Ga₂O₃ in the amorphous state, O atom (bonded to 3 Ga; 2.93 Å from the defect) at interstitial H (charge +1; as a hydroxyl; nearest metals Ga at 2.4 Å, Ga at 2.5 Å, Ga at 2.7 Å, Ga at 3.1 Å and Ga at 3.3 Å); HSE06 on r2SCAN geometries (remark: such values missed their lab check; a learned potential made the glass; includes a lasting rearrangement of the glass); ¹⁷O quadrupole coupling constant (C_Q): 6.04 MHz
InGaZnO₄ in the amorphous state, O atom (bonded to 2 In and 1 Ga at 1.85 to 2.17 Å), pristine structure from quench run 5; LAK on r2SCAN geometries (remark: such values missed their lab check; a learned potential made the glass); ¹⁷O quadrupole coupling constant (C_Q): 4.52 MHz
amorphous phase of In-Ga-Zn-O with 1:3:2 cation stoichiometry, O atom (bonded to 2 Ga and 1 Zn; 3.03 Å from the defect) at interstitial H (charge -1; as a hydroxyl; nearest metals Ga at 2.4 Å, Zn at 2.5 Å, Zn at 2.5 Å, Zn at 2.7 Å and Ga at 2.7 Å); DFT (r2SCAN) (remark: such values missed their lab check; a learned potential made the glass; metals trap two of the electrons, and in HSE06 such forms are almost never as stable as charge +1; includes a lasting rearrangement of the glass); ¹⁷O quadrupole coupling constant (C_Q): 5.01 MHz; quadrupole asymmetry parameter η: 0.40
amorphous phase of In-Ga-Zn-O with 5:1:3 cation stoichiometry, O atom (bonded to 4 In at 2.14 to 2.45 Å), pristine structure from quench run 4; DFT (r2SCAN) (remark: such values missed their lab check; a learned potential made the glass; the sign means little, as η is near 1); ¹⁷O quadrupole coupling constant (C_Q): 2.44 MHz; quadrupole asymmetry parameter η: 0.98
amorphous In-Zn oxide (In:Zn = 1:1), O atom (bonded to 2 In and 2 Zn at 1.96 to 2.37 Å), defect-free, quenched sample 2; DFT (r2SCAN) (remark: such values missed their lab check; a learned potential made the glass); ¹⁷O quadrupole coupling constant (C_Q): 2.59 MHz; quadrupole asymmetry parameter η: 0.64
amorphous phase of In-Ga-Zn-O with 4:1:1 cation stoichiometry, O atom (bonded to 1 In, 1 Ga and 1 Zn; to 2 In, 1 Ga and 1 Zn without the defect; 2.31 Å from the defect) at an O vacancy (charge +2; the missing O was bonded to 2 In and 2 Ga; nearest metals Ga at 2.2 Å, In at 2.3 Å, In at 2.5 Å, Ga at 2.8 Å and Zn at 3.3 Å); DFT (r2SCAN) (remark: such values missed their lab check; a learned potential made the glass; includes a lasting rearrangement of the glass); ¹⁷O quadrupole coupling constant (C_Q): 2.95 MHz; quadrupole asymmetry parameter η: 0.21
amorphous InZnO_x (In/Zn = 1/3), O atom (bonded to 4 Zn; 3.04 Å from the defect) at interstitial H (charge -1; as H on metal; nearest metals Zn at 1.6 Å, Zn at 1.7 Å, Zn at 2.6 Å, Zn at 2.6 Å and Zn at 2.8 Å); HSE06 on r2SCAN geometries (remark: such values missed their lab check; a learned potential made the glass; usually not the lowest form at this charge; includes a lasting rearrangement of the glass); ¹⁷O quadrupole coupling constant (C_Q): -1.92 MHz
amorphous phase of In-Ga-Zn-O with 2:1:1 cation stoichiometry, O atom (bonded to 2 In and 1 Ga; 2.76 Å from the defect) at an O vacancy (charge 0; the missing O was bonded to 3 In and 1 Zn; nearest metals Zn at 1.8 Å, In at 1.9 Å, In at 2.1 Å, In at 2.2 Å and In at 3.6 Å); LAK on r2SCAN geometries (remark: such values missed their lab check; a learned potential made the glass; includes a lasting rearrangement of the glass); ¹⁷O quadrupole coupling constant (C_Q): 4.06 MHz
amorphous In2O3, O atom (neighbours In at 2.12 Å (which has 6 O), In at 2.19 Å (6 O), In at 2.22 Å (6 O), In at 2.30 Å (6 O); 2.67 Å from the defect) at interstitial H (charge -1; as H on metal; nearest metals In at 1.8 Å, In at 2.0 Å, In at 2.2 Å, In at 3.0 Å and In at 3.4 Å); LAK on r2SCAN geometries (remark: such values missed their lab check; a learned potential made the glass; usually not the lowest form at this charge; includes a lasting rearrangement of the glass); ¹⁷O quadrupole coupling constant (C_Q): 2.39 MHz; quadrupole asymmetry parameter η: 0.62
amorphous In-Ga-Zn oxide (In:Ga:Zn = 2:2:1), O atom (bonded to 2 Ga and 1 Zn at 1.83 to 1.93 Å), defect-free, quenched sample 2; HSE06 on r2SCAN geometries (remark: such values missed their lab check; a learned potential made the glass); ¹⁷O quadrupole coupling constant (C_Q): 5.43 MHz
amorphous In-Ga-Zn oxide (In:Ga:Zn = 1:1:2), O atom (bonded to 2 In and 2 Zn; 3.68 Å from the defect) at an O vacancy holding two H (charge +2; as one H on metal and a hydroxyl; the missing O was bonded to 3 In and 1 Zn; nearest metals Zn at 1.9 Å, In at 2.0 Å, In at 2.3 Å, In at 2.9 Å and Zn at 3.7 Å); HSE06 on r2SCAN geometries (remark: such values missed their lab check; a learned potential made the glass); ¹⁷O quadrupole coupling constant (C_Q): -2.56 MHz
amorphous In-Ga oxide (In:Ga = 1:1), O atom (bonded to 1 In and 2 Ga; 2.97 Å from the defect) at interstitial H (charge -1; as H on metal; nearest metals In at 1.9 Å, In at 2.0 Å, Ga at 2.6 Å, In at 2.9 Å and Ga at 3.4 Å); DFT (r2SCAN) (remark: such values missed their lab check; a learned potential made the glass; usually not the lowest form at this charge; includes a lasting rearrangement of the glass); ¹⁷O quadrupole coupling constant (C_Q): -4.19 MHz; quadrupole asymmetry parameter η: 0.70